First-principles data

LAK run on TaVO4 in P-421m (remark: doubtful: it includes the strain energy of another functional's geometry) finished: ΔHf = -3.07 eV/atom
MACE-MPA-0 (machine-learned potential) run on Al3As2Sb in P3m1 finished: V/N = 25.2 Å^3/atom
PBEsol run on CuTlO2 in R-3m, fixed NaTlO2 cell finished: average nearest-neighbor distance ⟨dNN⟩ = 2.300 Å, mean distance d_avg of the 6 nearest atoms from the Cu site = 2.204 Å
LDA run on Au4PbSiP2Sb2 in Amm2 finished: density of states within about 0.2 eV of the Fermi energy = 0.338 states/eV per atom